| formula | symmetry | theory | remark | energy of mixing ΔE_mix (reference states: MoOBr4 and MoOCl4, both in space group I4) [meV atom⁻¹] |
|---|---|---|---|---|
| ordered MoOBr1.5Cl2.5 | P1 | DFT-LDA | doubtful: it includes the strain energy of another functional's geometry | 4.283 |